Simulation summary

H-covered Si$_{0.5}$Ge$_{0.5}$(100) surface (2×1, 1 H on each dimer atom), etch step (*Ge)2SiH2 → the surface without it + SiH2(g) (SiH2 leaving; once the site has reacted with 1 H2), at the Si that starts bonded to H at 1.49, H at 1.49, Ge at 2.38 and Ge at 2.38 Å, whose 2.38 Å bond breaks, 1.22 nm² cell
functional: rev-vdW-DF2//r2SCAN+rVV10
remark: r2SCAN+rVV10 missed its lab check on barriers; no saddle was found; one random arrangement of the alloy
activation energy barrier: 3.82 eV

rutile TiO$_{2}$ with 1 Ti replaced by Zr in a supercell of 8 formula units, (110) film clamped to the lattice of RuO2, space group P1, the ideal rutile cell's axes a ≤ b, single domain at 0 K and fixed strain
functional: PBEsol
remark: the same calculation in r2SCAN+rVV10 missed its lab check; functionals give different space groups; for one orientation of the dopants; seems to include a switch that may be irreversible; the cell is polar, so this may be a frozen ferroelectric's response; r2SCAN+rVV10 missed a lab check of how strain shifts anatase's soft mode; undoped rutile TiO2 comes out much too soft
out-of-plane ΔP at 1 MV/cm (softer polarity): 34.00 μC cm⁻²
energy stored per unit volume at a through-thickness field of 1 MV/cm of the softer polarity: 14.89 J/cm³

AlH(CH$_{3}$)$_{2}$F(a) → AlH(CH$_{3}$)F(a) + CH$_{3}$(a), IrAl(110), Al/Ir termination
functional: r2SCAN+rVV10//rev-vdW-DF2
remark: the same calculation in rev-vdW-DF2 missed its lab check; a bond is so stretched that an adsorbate may be little more than its pieces
reaction barrier measured from the adsorbed reactant: 0.19 eV

a 4-layer stack of MoSe2 in AbA CaC BcB CbC stacking, sites lettered from the bottom, anions in capitals
functional: rev-vdW-DF2 with spin-orbit coupling
remark: not checked against measurements
CBM weight on layer 1 from the bottom: 6 %
CBM weight on layer 2 from the bottom: 25 %
CBM weight on layer 3 from the bottom: 47 %
CBM weight on layer 4 from the bottom: 22 %